Computed values

Tl2LiGaF6 (Fm-3m) by DFT (LDA) -> calculated bandgap 3.94 eV
Y2Ni3MnGe4 (P-4m2), biaxial ε∥ = -0.8%, (001) plane by MACE-MPA-0 (machine-learned potential) -> average volume per atom 16.5 Å^3/atom
In4NP3 (P3m1) by DFT-PBEsol -> VRH shear modulus G 30.60 GPa, E_VRH 80.64 GPa, single-crystal elastic constant C11 113.2 GPa, single-crystal elastic constant C12 54.71 GPa, single-crystal elastic constant C13 46.62 GPa, single-crystal elastic constant C33 143.9 GPa
IrCu4Al5 (P4/mmm) by DFT (LDA) -> N(E) within ~0.2 eV of EF 0.291 states/eV per atom
SnV2S6 (C2/m), spin-restricted by DFT (LDA) (remark: doubtful: it includes the strain energy of another functional's geometry) -> relative energy vs. FM start -55.89 meV per V atom
erbium oxyfluoride (Cmme) by DFT-r2SCAN -> net magnetization 0.00 μ_B/atom
Ca2H3Br (P-3m1), under uniaxial strain of -0.8% in the [0001] direction by DFT-r2SCAN -> average volume per atom 15.0 Å^3/atom
CrIrGa (P3m1) by DFT-HSE06 -> N(E) within ~0.2 eV of EF 0.286 states/eV per atom, spin polarization P close to the Fermi level 41.21 %, VRH shear modulus G 68.46 GPa, E_VRH 182.5 GPa, single-crystal elastic constant C11 312.6 GPa, single-crystal elastic constant C12 163.5 GPa
3R-NbS2 (R3m), +3% uniaxial strain along [11-20], other dimensions held by TASK (remark: doubtful: the average over energy may be far from the value at the Fermi level itself, and can even change the other way) -> N(E) within ~0.2 eV of EF 0.923 states/eV per atom
AlWTiHf2N5 (Imm2), +2% uniaxial strain along [010] by revTPSS -> N(E) within ~0.2 eV of EF 0.372 states/eV per atom
C6H5FN2 (P-1) by DSH -> calculated minimum direct band gap 6.375 eV
PbSnS2 (Amm2), (001) in-plane biaxial strain of +2%, no out-of-plane cell relaxation by optB88-vdW -> hole effective mass mh* harmonically averaged over directions 0.252 mₑ
scheelite-type potassium pertechnetate, biaxial ε∥ = +0.8%, (001) plane by DFT-HSE06 -> calculated minimum direct band gap 4.795 eV
CdZn5SSe5 (P3m1) by DFT-r2SCAN -> average volume per atom 23.2 Å^3/atom
PbCu2O2 (I4_1/amd) by DFT-PBEsol -> average electron effective mass 0.34 mₑ
C6H8N10O10 (P-1) by DD-PBE0 -> calculated minimum direct band gap 5.085 eV
K4WO5 (I4), biaxial ε∥ = +1%, (110) plane by DFT-HSE06 -> average electron effective mass 0.69 mₑ
C18Br2F10N2S2 (P2_1/c), at 2 GPa by r2SCAN+D3(BJ) -> calculated bandgap 2.06 eV
Cd2ZnWO6 (P2_1/c) by DFT-HSE06 -> calculated minimum direct band gap 3.989 eV
Sb6MoO12 (R-3) by DFT-HSE06 -> calculated bandgap 3.12 eV
AgCd2AlSe4 (Cm) by DFT-HSE06 -> calculated minimum direct band gap 1.225 eV
HfScIr2 (P42/mmc), +1.2% uniaxial strain along [100] by DFT-HSE06 -> calculated bandgap 0.00 eV
Mg2Co3Ga (R-3m) by DFT-HSE06 -> calculated bandgap 0.00 eV
AuZn5 (P2_1/m), biaxial ε∥ = -0.75%, (010) plane by DFT-PBEsol -> N(E) within ~0.4 eV of EF 0.265 states/eV per atom, E(ε) − E(0) 0.774 meV per atom, mean in-plane normal stress in the tension-positive convention -0.798 GPa
Cd4SSeTe2 (I-42m) by DFT-r2SCAN -> absorption edge at α = 10 μm⁻¹ 2.707 eV, spectral reflectance at 589 nm 22.83 %, refractive index n (λ = 589 nm) 2.803, absorption index k at 589 nm 0.258, refractive index n (λ = 193 nm) 1.929, absorption index k at 193 nm 1.853
Al5As4Sb (I-4) by PET-OMAD-S (machine-learned potential) -> average volume per atom 24.0 Å^3/atom
CsTlTaCl6 (P3m1), biaxial ε∥ = +1.5%, (0001) plane by DFT-r2SCAN -> N(E) within ~0.2 eV of EF 1.146 states/eV per atom, E(ε) − E(0) 1.307 meV per atom, mean in-plane normal stress in the tension-positive convention 0.566 GPa
AgGa2PSe2 (I-4m2) by vdW-DF-cx -> average volume per atom 23.8 Å^3/atom
C12H10CuN12 (P-1) by PBE0-1/3 -> highest spin moment of any atom 0.785 Bohr magnetons
Pb2GeSe4 (P2_1/m) by DFT-r2SCAN -> ΔHf -0.49 eV per atom
InPd6Te (P4/mmm), +2% uniaxial strain along [110] by DFT-r2SCAN -> a-axis length 4.051 angstrom, unit-cell parameter c 7.990 angstrom, mass per unit volume 11.16 g/cc, average nearest-neighbor distance 2.831 angstrom, shortest center-to-vertex distance in the Pd coordination polyhedron 2.830 angstrom, longest Pd bond length in the first coordination shell 2.898 angstrom
CoPdS2 (P-6m2) by DFT-r2SCAN -> calculated bandgap 0.00 eV